DFT results

MgZn7Se8 [F-43m], molybdenum substitutional on magnesium, chemically ordered alloy by DD-RSH-CAM → max. stable charge state q 2 e, lowest thermodynamically stable charge state -1 e
zinc blende GeSi [F-43m], vanadium substitutional on silicon by DD-RSH-CAM (remark: this method missed its lab check) → max. stable charge state q 0.00 e, lowest thermodynamically stable charge state -1 e